DFT results

Calculations on V6PtSi [Pm-3] (-2.25% biaxial strain in the (001) plane) with GGA-PBE (remark: doubtful) yield a strain energy Es of 17.67 meV per atom.
Calculations on Ga2PAs [Pmn21] (+2% biaxial strain in the (001) plane) with PET-OMat-S (machine-learned potential) yield a strain energy Es of 5.958 meV per atom and a half-trace of the in-plane stress tensor (compression negative) of 2.097 GPa.
With PET-OMat-S (machine-learned potential), we obtain for W2B [I4/mcm] (-3% biaxial strain in the (001) plane) a strain energy Es of 37.34 meV per atom and a half-trace of the in-plane stress tensor (compression negative) of -16.75 GPa.
Calculations on Pb3Cd3S2Se4 [P4mm] (+1.6% biaxial strain in the (110) plane) with PET-OMat-S (machine-learned potential) yield a strain energy Es of 4.264 meV per atom and a half-trace of the in-plane stress tensor (compression negative) of 1.542 GPa.
With RPBE, we obtain for Nb2AsP [Imm2] (+1% biaxial strain in the (001) plane) a strain energy Es of 3.207 meV per atom and a half-trace of the in-plane stress tensor (compression negative) of 3.022 GPa.
With GGA-PBE, we obtain for YScTa2O8 [P2] (+1% uniaxial strain along [010]) a strain energy Es of 0.425 meV per atom and a uniaxial stress (+ tensile, − compressive) of 1.108 GPa.
With rev-vdW-DF2, we obtain for Ge2Si [P3m1] (+3% biaxial strain in the (0001) plane) a strain energy Es of 19.64 meV per atom and a half-trace of the in-plane stress tensor (compression negative) of 4.306 GPa.
With GGA-PBEsol, we obtain for GeSi3O8 [C2] (-1.2% uniaxial strain along [010]) a strain energy Es of 0.502 meV per atom and a uniaxial stress (+ tensile, − compressive) of -0.527 GPa.
With PET-MAD-S 1.6+D3(BJ) (machine-learned potential), we obtain for monoclinic HfO2 (+0.75% biaxial strain in the (001) plane) a strain energy Es of 1.643 meV per atom and a half-trace of the in-plane stress tensor (compression negative) of 3.102 GPa.
With CHGNet 0.3.0 (machine-learned potential), we obtain for a sheet of Hf2ZrS2Se4 (+1.5% uniaxial strain in its plane, at right angles to a shortest lattice vector) a strain energy Es of 0.743 meV per atom and a 2D uniaxial stress σ (positive in tension) of 0.374 N/m.
Calculations on M'-YTaO4 [P2/c] (-2.4% biaxial strain in the (001) plane, other dimensions held) with PET-MAD-S 1.6+D3(BJ) (machine-learned potential) yield a strain energy Es of 17.17 meV per atom and a half-trace of the in-plane stress tensor (compression negative) of -10.10 GPa.
With CHGNet 0.3.0 (machine-learned potential), we obtain for Fe3Au3O8 [R32] (-3% biaxial strain in the (0001) plane) a strain energy Es of 5.820 meV per atom and a half-trace of the in-plane stress tensor (compression negative) of -2.080 GPa.
Calculations on ZnTe (-4.5% uniaxial strain along [110]) with GGA-PBE yield a strain energy Es of 12.22 meV per atom and a uniaxial stress (+ tensile, − compressive) of -3.005 GPa.
With SevenNet-l3i5 (machine-learned potential), we obtain for Sr3Ti2SnO9 [P4/mmm] (+1.5% biaxial strain in the (001) plane) a strain energy Es of 5.699 meV per atom and a half-trace of the in-plane stress tensor (compression negative) of 4.624 GPa.
With PBE+D3(BJ), we obtain for nitratine (NaNO3) (+1.5% biaxial strain in the (0001) plane, other dimensions held) a strain energy Es of 1.461 meV per atom and a half-trace of the in-plane stress tensor (compression negative) of 1.191 GPa.
Calculations on GaAl2InO6 [Cm] (-1% biaxial strain in the (001) plane) with GGA-PBE yield a strain energy Es of 1.509 meV per atom and a half-trace of the in-plane stress tensor (compression negative) of -1.815 GPa.